DFT results

r2SCAN+rVV10 with HSE06 band edges run on cubic GeTe(100)/ZnGa2O4(100) interface finished: valence offset (film less substrate) = 4.06 eV, conduction offset (film less substrate) = -0.07 eV
r2SCAN+rVV10 with HSE06 band edges run on NiCl2(0001)/BaTe(100) interface finished: valence offset (film less substrate) = -2.99 eV, conduction offset (film less substrate) = -0.80 eV